Calculated properties

a-In2O3–Al2O3–MgO–ZnO (24.3 mol% In2O3, 18.6 mol% Al2O3, 34.3 mol% MgO, 22.9 mol% ZnO) by r2SCAN with HSE06's shift (remark: a learned potential made the glass) => refractive index at 633 nm 1.892
amorphous Si16Ge9Sb9Se66 by r2SCAN with HSE06's shift (remark: a learned potential made the glass) => refractive index at 1550 nm 2.398
a-Ta2O5–ZrO2 (62.6 mol% Ta2O5, 37.4 mol% ZrO2) by r2SCAN with HSE06's shift (remark: a learned potential made the glass) => calculated Tauc gap 4.64 eV, refractive index at 633 nm 2.123
amorphous Cu55B16Zr16Co13 by r2SCAN (remark: a learned potential made the glass) => density 7.929 g/cm³, mean coordination 11.7, mean bond length 2.569 Å, formation energy -0.0468 eV/atom